| compound | symmetry | case | method | remark | result | experiment |
|---|---|---|---|---|---|---|
| ZnHfS$_2$O | Cc | - | vdW-DF3-opt2 | doubtful | conduction-band effective mass 0.69 mₑ | - |
| BeCd$_3$STe$_3$ | P3m1 | - | r²SCAN | - | volume per atom 30.0 Å³/atom | - |
| Ba2Pd3Ga | Pmm2 | on the lattice of Ba2Au3Ga | HSE06 | without LO-TO splitting | ω$_{max}$(Γ) 168 cm⁻¹ | - |
| NaY$_2$AgSe$_4$ | P2/m | - | r²SCAN | - | minimum optical phonon frequency ω$_{min}$ at the Γ point (imaginary modes negative) 26.98 cm⁻¹; direction-averaged optical dielectric constant 6.491; directionally averaged long-wavelength refractive index 2.548 | - |
| Nb$_2$W$_3$Al | R$\bar{3}$m | - | HSE12s | - | calculated band-gap energy 0.00 eV | - |
| InAl3P2SbAs | Amm2 | at 3 GPa | GGA-PBEsol | without LO-TO splitting | ω$_{max}$(Γ) 415 cm⁻¹ | - |
| BaSr3S4 | P4/mmm | - | LDA | - | volume per atom 27.3 Å³/atom | - |
| Al$_4$SbBi$_3$ | P$\bar{4}$3m | - | rSCAN | - | conduction-band effective mass 0.03 mₑ | - |
| ZnSnTeO6 | P312 | on the lattice of CdSnTeO6 | GGA-PBEsol | doubtful | direction-averaged optical dielectric constant 4.658; directionally averaged long-wavelength refractive index 2.158 | - |
| rock-salt BaTe | Fm$\bar{3}$m | -1.5% equibiaxial strain in (001) | PET-MAD-S 1.6+D3(BJ) (machine-learned potential) | - | orientation-averaged phonon thermal conductivity at room temperature 10.33 W/(m·K); lattice thermal conductivity perpendicular to the c axis at room temperature 11.20 W/(m·K); c-axis κ$_{lat}$ at room temperature 8.585 W/(m·K); mean κ$_{lat}$ of the monoisotopic crystal at room temperature 10.62 W/(m·K) | - |
| Zn4SSeTe2 | P3m1 | - | GGA-PBEsol | - | volume per atom 24.3 Å³/atom | - |
| Cs$_2$KRbPt$_2$C$_4$ | Cm | -3% equibiaxial strain in (010) | PET-OMat-S (machine-learned potential) | - | minimum optical phonon frequency ω$_{min}$ at the Γ point (imaginary modes negative) -28.03 cm⁻¹ | - |
| MoRh2Zn | Pmmm | - | GGA-PBEsol | without LO-TO splitting | ω$_{max}$(Γ) 251 cm⁻¹ | - |
| CuAlSe$_2$ | P4$_2$/m | +2.25% equibiaxial strain in (001) | GGA-PBEsol | doubtful: two programs disagree under PBEsol | minimum optical phonon frequency ω$_{min}$ at the Γ point (imaginary modes negative) 41.27 cm⁻¹ | - |
| Rb$_2$NbO$_3$F | I4mm | - | GGA-PBEsol | - | formation energy from the elements -2.60 eV per atom | - |
| LaAlSi$_2$ | P$\bar{3}$m1 | - | HISS | - | density of states within about 0.2 eV of the Fermi energy 0.254 states/eV per atom | - |
| GaAlNP | R3m | +1% equibiaxial strain in (0001) | HSE06 | - | calculated band-gap energy 0.00 eV | - |
| AuCuGa$_2$O$_4$ | P$\bar{6}$m2 | - | mBEEF | doubtful: the cell isn't fully relaxed | calculated E$_g$ (direct) 1.935 eV | - |
| Na2AcBiSe4 | P2/m | - | GGA-PBEsol | - | speed of sound (shear waves, polycrystal) 1.837 km s⁻¹; elastic Debye temperature θ$_D$ 200.1 K | - |
| CsTlIn$_2$I$_4$ | P2/m | ε_[010] = +1%, uniaxial | GGA-PBEsol | without LO-TO splitting | ω$_{max}$(Γ) 82 cm⁻¹ | - |
| 6H-SiC | P63mc | +1% biaxial strain in the (10-10) plane | r²SCAN | - | ε(0) 10.0 | unstrained SiC (α, 6H, P63mc): static permittivity 10.2 |
| Ti2Mo2N3 | C2/m | - | SOGGA | - | density of states within about 0.2 eV of the Fermi energy 0.507 states/eV per atom | - |
| NiCu2Pt | P4/mmm | - | PET-OMat-S (machine-learned potential) | - | volume per atom 12.6 Å³/atom | - |
| C15 LuIr$_2$ | - | - | GGA-PBEsol | - | formation energy from the elements -0.77 eV per atom | - |